Simulation summary

At the LDA level, cesium sodium yttrium chloride (Cs₂NaYCl₆) (P4/mmm) (external pressure of 8 GPa) (remark: doubtful) shows a hole eff. mass (directional harmonic avg.) of 2.876 m_e.
At the rVV10 level, MoW₃Se₈ (Imm2) (+1.5% uniaxial deformation along [001]) shows a hole eff. mass (directional harmonic avg.) of 0.896 m_e, an energy difference ΔE with respect to the unstrained lattice of 2.327 meV/atom and a stress along the uniaxial loading direction (positive for tension) of 2.309 GPa.
At the PBEsol level, aluminum sulfide (Al₂S₃) (Cc) (-3% biaxial strain parallel to (001)) shows a hole eff. mass (directional harmonic avg.) of 1.311 m_e, an energy difference ΔE with respect to the unstrained lattice of 9.938 meV/atom and a ⟨σ∥⟩ (tension positive) of -2.699 GPa.
According to r²SCAN, Al₄YN₅ (I4/mmm) has a hole eff. mass (directional harmonic avg.) of 0.325 m_e.
At the r²SCAN level, MgB2H8 (P42nm) shows a hole eff. mass (directional harmonic avg.) of 1.921 m_e.
At the PBEsol level, MgPbSSe (Pmm2) (remark: doubtful) shows a hole eff. mass (directional harmonic avg.) of 0.504 m_e.
According to optB88-vdW, AlGaIn₂S₅O (Cm) (-1.2% uniaxial deformation along [010]) has a hole eff. mass (directional harmonic avg.) of 1.193 m_e.
According to PBE, Zn₂Mg₃O₅ (R3̄m) has a hole eff. mass (directional harmonic avg.) of 1.190 m_e.